PtSn3O8 [P2/m], partner: Au(111), face: (2 0 1) / r2SCAN / r²SCAN adhesion energy per unit area on gold (111) 0.87 J m⁻² / Wad/W_coh with Au(111) (r2SCAN) 0.50 / γ_int with Au(111) (r2SCAN) 1.51 J m⁻²